Calculated properties

BePd3P16F48 (F-43m) by r2SCAN => computed band gap 0.0 eV
Ge5SeS4 (C2/m, monoclinic) by HSE06 => computed band gap 0.1 eV